HSE06 ΔSCF on r2SCAN+rVV10 geometries gives a C atom (bonded to 3 H and N; one of 2 alike) of intact adsorbed HNMe2 on α-cristobalite SiO<sub>2</sub>(101) at a surface fluorine coverage of 4.9 nm⁻² (coverage 0.61 per nm²) (remark: its lab check passed, but had no case like this) a C 1s binding energy (referenced to the vacuum level of the adsorbate-free surface, calibrated to one measured line) of 292.38 eV.